* N5Nb2Ru3 (R-3m, rhombohedral): DFT-PBE density of states within about 0.2 eV of the Fermi level 0.682 states/eV per atom